First-principles data

Task: estimate the r²SCAN+D4 result for C1 N4 Si2 (space group Aea2) (+1% biaxial strain in the (001) plane, other dimensions held).
Answer: energy relative to the unstrained cell 3.526 meV/atom and mean in-plane stress, positive in tension 4.356 GPa

Q: What does r²SCAN+D3(BJ)-ATM give for Cl4 Li1 Y1 (space group C2/m) (+1% uniaxial strain along [010])?
A: The energy relative to the unstrained cell is 0.388 meV/atom and the uniaxial stress, positive in tension is 0.494 GPa.

Task: estimate the DFT (LDA) result for wurtsalt ZnZrN2 (-1.5% biaxial strain in the (0001) plane).
Answer: energy relative to the unstrained cell 7.765 meV/atom and mean in-plane stress, positive in tension -7.131 GPa

Q: What does r²SCAN+D3(BJ)-ATM give for Ag3 Al2 Ga1 Li3 Sc3 (space group Imm2) (+1% biaxial strain in the (001) plane)?
A: The energy relative to the unstrained cell is 1.200 meV/atom and the mean in-plane stress, positive in tension is 1.160 GPa.